First-principles data

hydroxylated m-HfO₂(1̄11) with terminal and bridging OH coverages of 2.3 and 2.3 nm⁻², Cl atom (bonded to Cl, and to Hf of the surface) of intact adsorbed Cl2, adsorbed at a surface density of 0.76 × 10¹⁴ per cm² by r2SCAN+rVV10 => interatomic distance between bonded Cl atoms 2.09 angstrom, chlorine–hafnium bond distance to the surface 3.08 angstrom, height above the topmost non-hydrogen atom of the adsorbate-free surface 1.0 angstrom
amorphous Si₃N₄ slab terminated by NH₂ (4.3 nm⁻²) and NH (4.3 nm⁻²), Cl atom (bonded to Cl, and to N of the surface) of intact adsorbed Cl2, adsorbed at a surface density of 0.86 × 10¹⁴ per cm² by r2SCAN+rVV10 (remark: one small patch, and a learned potential made the glass; the surface is metastable, as it has a lower form) => interatomic distance between bonded Cl atoms 2.27 angstrom, chlorine–nitrogen bond distance to the surface 2.10 angstrom, height above the topmost non-hydrogen atom of the adsorbate-free surface -0.1 angstrom